Calculated properties

When the (110) surface of La2AsTe [P4/mmm] (9.4 Å film) is calculated with AM05 (remark: doubtful), the electron work function is 2.8 eV. When Ti3Ag3Au [Cmcm, No. 63] is calculated with r2SCAN meta-GGA (remark: doubtful), the volume is 17 Å3/atom. When a slab model of the (100) surface of HfZrTa2Si2 (about 8 Å thick, with V for the outermost Ta) is calculated with HISS, the electron work function is 4.2 eV. When a neutral barium vacancy (V_Ba) in BaAgIn6 [P4/mmm, No. 123] (32-atom cell) is calculated with r2SCAN meta-GGA, the density of electronic states g(E) within roughly 0.4 eV on either side of the Fermi level is 0.335 states/eV per atom.